Computed values

## Ge(100)(2×1) with every dimer capped by OH on one atom and H on the other, the OH groups all on the same side of the row, recoil ejection of H from the surface, H recoil perpendicular to and away from the surface, site 0.66 Å below the outermost atom, 1 H–Ge surface bond, cell area 1.28 nm², 0 K
r2SCAN results
length of the H-Ge bond anchoring it to the surface prior to recoil: 1.54 Å
atoms-in-molecules (AIM) charge on the kicked H before the impulse: -0.26 e